Calculated properties

DFT (r2SCAN) gives the N_{i}–N_{i} pair in monoclinic hafnium dioxide (P2_1/c) (defect charge of 0) a Bader effective charge of an individual Hf atom at a distance of 2.6 Å from the defect center of 2.65 e, a Bader effective charge of an individual O atom at a distance of 2.7 Å from the defect center of -1.26 e, a mean QTAIM charge q(O) of 2 atoms 2.8 Å from the centre of the defect of -1.34 e, a Bader effective charge of an individual O atom at a distance of 3.0 Å from the defect center of -1.35 e, a Bader effective charge of an individual Hf atom at a distance of 3.2 Å from the defect center of 2.66 e and a Bader effective charge of an individual O atom at a distance of 3.2 Å from the defect center of -1.35 e.